## rhombohedral CaHfN2 (#166), (10-14) slab
r2SCAN results
surface formation energy: 1.12 J m-2

## hexagonal RbC9 (#194), (0001) slab
r2SCAN results
surface formation energy: 0.18 J m-2